Calculated properties

| compound | space group | case | functional | remark | initial-state Zr 3d BE shift vs. pristine bulk (one atom, 4.4 Å from defect center) [eV] | initial-state Zr 3d BE shift vs. pristine bulk (one atom, 4.7 Å from defect center) [eV] |
|---|---|---|---|---|---|---|
| monoclinic zirconia | P2_1/c, no. 14 | Y atom occupying a Zr lattice site paired with a Mg atom occupying a Zr lattice site (YZr–MgZr), q = -1 | r²SCAN | such values missed their lab check, which had only other elements | -0.25 | -0.18 |